DFT results

HSE06 predicts that caesium tetrafluorobromate (CsBrF4) [No. 71] has a computed electronic band gap of 5.17 eV. HSE06 predicts that Rb2AgFeCl6 [Fm-3m] has a computed electronic band gap of 2.05 eV. r²SCAN+rVV10 gives Cl6Cs3Cu2K [No. 164] a computed electronic band gap of 2.38 eV. HSE06 predicts that aramayoite (Ag3BiS6Sb2) has a computed electronic band gap of 1.92 eV. HSE06 predicts that Ge2O12Y5 [No. 12] has a computed electronic band gap of 0.00 eV. HSE06 predicts that TiP2S6 [R3] has a computed electronic band gap of 2.14 eV. r²SCAN gives AuFe2Pt [No. 47] a computed electronic band gap of 0.00 eV. r²SCAN predicts that GeN6Sr7 [No. 60] has a computed electronic band gap of 1.63 eV. HSE06 gives AgH4Li3 [No. 31] a computed electronic band gap of 3.56 eV. HSE06 gives I3LiZn [No. 2] a computed electronic band gap of 4.13 eV. HSE06 gives Ca3MnNb3N8 [R-3m] a computed electronic band gap of 0.00 eV. HSE06 gives Mg2Mn3S8V [No. 12] a computed electronic band gap of 0.75 eV.